{"compound": "Ca2NdMg4Ge4", "space_group": "Immm", "system": "(011) surface", "method": "r2SCAN", "work function φ [eV]": 2.34}
{"compound": "CaAu2Si2", "space_group": "I4/mmm, No. 139", "system": "(100) surface", "method": "r2SCAN", "work function φ [eV]": 4.29}
{"compound": "VCr", "space_group": "P4/nmm, No. 129", "system": "(102) surface, spin polarisation off", "method": "PBE", "work function φ [eV]": 4.74}
{"compound": "Au3In2Bi", "space_group": "Cmcm, No. 63", "system": "(010) surface", "method": "r2SCAN+rVV10", "work function φ [eV]": 4.26}
{"compound": "LaRe2", "space_group": "Fd-3m, No. 227", "system": "(110) surface", "method": "PBE", "work function φ [eV]": 3.29}
{"compound": "SrPd", "space_group": "Pm-3m, No. 221", "system": "(211) surface", "method": "PBE", "work function φ [eV]": 2.69}
{"compound": "Ac2RuAl", "space_group": "Pmmn", "system": "(001) surface", "method": "r2SCAN+rVV10", "work function φ [eV]": 2.51}
{"compound": "PrNiH3", "space_group": "Cmcm, No. 63", "system": "(110) surface, spin polarisation off", "method": "r2SCAN", "work function φ [eV]": 2.05}
{"compound": "face-centered cubic Pa", "system": "(211) surface", "method": "r2SCAN", "work function φ [eV]": 3.37}
{"compound": "ZrAsS", "space_group": "P4/nmm, No. 129", "system": "(101) surface", "method": "r2SCAN+rVV10", "work function φ [eV]": 4.70}
{"compound": "Os2AlB2", "space_group": "I4/mmm, No. 139", "system": "(105) surface", "method": "PBE", "work function φ [eV]": 4.79}
{"compound": "CaAu", "space_group": "Pnma", "system": "(001) surface", "method": "PBE", "work function φ [eV]": 2.90}